When rhombohedral Ti$_4$Ru in R$\bar{3}$m is calculated with r²SCAN, the Ti 3d electron count per atom (filled states) is 2.9, the mean energy of the filled titanium 3d states measured from the Fermi level is -1.56 eV, the Ru 4d electron count per atom (filled states) is 7.4 and the mean energy of the filled ruthenium 4d states measured from the Fermi level is -2.77 eV.
When orthorhombic CsMn$_2$V$_2$O$_7$Cl in Pma2 is calculated with r²SCAN+U shifted to the HSE06 gap, the absorption threshold for vertical transitions at α = 1 μm⁻¹ is 3.19 eV, the computed absorption onset relative to the band gap is 0.03 eV, the absorption threshold for vertical transitions at α = 10 μm⁻¹ is 3.33 eV, the direct-transition absorption coefficient α(589 nm) is 0.00 per μm and the theoretical maximum power conversion efficiency of a 0.5 μm thick solar cell from direct absorption is 2.7 %.